Simulation summary

Ti<sub>3</sub>Pd<sub>2</sub>PtGe<sub>2</sub>Si in Amm2, orthorhombic, +3% uniaxial strain along [001]
functional: rSCAN
density of states within about 0.2 eV of the Fermi energy: 0.434 states/eV per atom

MnFe3B4 in Pmm2
functional: HSE06
density of states within about 0.2 eV of the Fermi energy: 0.213 states/eV per atom
spin polarisation of the electronic states near the Fermi level: -39.59 %
highest spin magnetic moment among all atomic sites: 2.830 μB

Ag<sub>5</sub>Sn in R32, rhombohedral
functional: PBEsol
density of states within about 0.2 eV of the Fermi energy: 0.266 states/eV per atom

CuNi<sub>5</sub>Zn<sub>2</sub> in I4/mmm, tetragonal
functional: PBEsol
density of states within about 0.2 eV of the Fermi energy: 1.096 states/eV per atom
spin polarisation of the electronic states near the Fermi level: -21.76 %
highest spin magnetic moment among all atomic sites: 0.287 μB

V<sub>2</sub>RhCo in P4/mmm, tetragonal
functional: AM05
density of states within about 0.2 eV of the Fermi energy: 1.158 states/eV per atom
Fermi-surface average of v<sub>F</sub>: 3.138 10⁵ m/s

TiSTe in P3m1, trigonal
functional: HSE06+D3(BJ)
density of states within about 0.2 eV of the Fermi energy: 0.200 states/eV per atom

FePtCu<sub>2</sub> in I-4m2, tetragonal
functional: PBEsol
density of states within about 0.2 eV of the Fermi energy: 0.769 states/eV per atom
Fermi-surface average of v<sub>F</sub>: 2.885 10⁵ m/s
spin polarisation of the electronic states near the Fermi level: -62.20 %
highest spin magnetic moment among all atomic sites: 2.894 μB
magnetocrystalline anisotropy energy (positive for an easy axis): 0.153 meV/atom
K<sub>u</sub>: 1.973 MJ/m³

FeZn<sub>2</sub>Al<sub>6</sub> in P-62m, hexagonal, -1% biaxial strain in the (0001) plane
functional: r²SCAN
density of states within about 0.2 eV of the Fermi energy: 0.372 states/eV per atom
E(ε) − E(0): 2.263 meV/atom
avg. in-plane stress (+ = tension): -2.405 GPa

Ti<sub>5</sub>Ge<sub>2</sub>Si<sub>3</sub> in P2/m, monoclinic
functional: LDA
density of states within about 0.2 eV of the Fermi energy: 0.578 states/eV per atom

Co4Ga3Al in R-3m
functional: MVS
density of states within about 0.2 eV of the Fermi energy: 0.605 states/eV per atom

PdIn<sub>6</sub> in P4/mmm, tetragonal
functional: WC
density of states within about 0.2 eV of the Fermi energy: 0.494 states/eV per atom

TiNi3SiGe in P-6m2
functional: WC
density of states within about 0.2 eV of the Fermi energy: 0.724 states/eV per atom

Mn<sub>5</sub>ZnGa<sub>4</sub> in P4/mmm, tetragonal
functional: r²SCAN
density of states within about 0.2 eV of the Fermi energy: 0.471 states/eV per atom
spin polarisation of the electronic states near the Fermi level: -37.91 %
highest spin magnetic moment among all atomic sites: 3.067 μB

BaCaSnBiO6 in F-43m, at 12 GPa
functional: PBEsol
density of states within about 0.2 eV of the Fermi energy: 0.102 states/eV per atom

Ru<sub>3</sub>Ni<sub>2</sub>Cu in P4mm, tetragonal
functional: WC
density of states within about 0.2 eV of the Fermi energy: 1.247 states/eV per atom

PdTeI2 in P21/m
functional: TPSS
remark: doubtful: this method may have relaxed the cell to another structure than the given one
density of states within about 0.2 eV of the Fermi energy: 0.088 states/eV per atom

UIrGa<sub>5</sub> in P4/mmm, tetragonal, +1.5% uniaxial strain along [100], other dimensions held
functional: HSE06
density of states within about 0.2 eV of the Fermi energy: 0.453 states/eV per atom
E(ε) − E(0): -1.006 meV/atom
tension-positive uniaxial stress: 1.599 GPa

Fe<sub>4</sub>Co<sub>2</sub>PdNi in P4mm, tetragonal, -2% uniaxial strain along [110]
functional: PBEsol
density of states within about 0.2 eV of the Fermi energy: 0.928 states/eV per atom
spin polarisation of the electronic states near the Fermi level: -65.51 %
highest spin magnetic moment among all atomic sites: 2.804 μB

CrTi<sub>2</sub>SiC<sub>4</sub> in P3m1, trigonal, on the lattice of WTi2SiC4
functional: r²SCAN
density of states within about 0.2 eV of the Fermi energy: 0.094 states/eV per atom
spin polarisation of the electronic states near the Fermi level: 99.92 %
highest spin magnetic moment among all atomic sites: 2.228 μB

Hf<sub>6</sub>SnBi<sub>2</sub> in P-62m, hexagonal, +1.5% uniaxial strain along [0001]
functional: r²SCAN
density of states within about 0.2 eV of the Fermi energy: 0.345 states/eV per atom
E(ε) − E(0): 1.665 meV/atom
tension-positive uniaxial stress: 1.640 GPa

Ti2Fe in I4/mmm, +1.5% biaxial strain in the (110) plane, other dimensions held
functional: optB88-vdW
density of states within about 0.2 eV of the Fermi energy: 1.223 states/eV per atom
Fermi-surface average of v<sub>F</sub>: 2.392 10⁵ m/s

WAl5 in R32
functional: LAK
density of states within about 0.2 eV of the Fermi energy: 0.244 states/eV per atom

CaZnBiSb in I4/mmm, +0.5% biaxial strain in the (100) plane
functional: LDA
density of states within about 0.2 eV of the Fermi energy: 0.167 states/eV per atom

CrCo<sub>3</sub> in Pm-3m, cubic
functional: WC
density of states within about 0.2 eV of the Fermi energy: 1.429 states/eV per atom
Fermi-surface average of v<sub>F</sub>: 2.082 10⁵ m/s